magnesium metagermanate ilmenite, interstitial magnesium diffusion, ion charge: 2, path: the easiest / r2SCAN on a learned potential's paths / migration barrier: 2.35 eV
tetragonal zinc orthotitanate, interstitial zinc diffusion, ion charge: 2, path: the easiest / r2SCAN on a learned potential's paths / migration barrier: 0.24 eV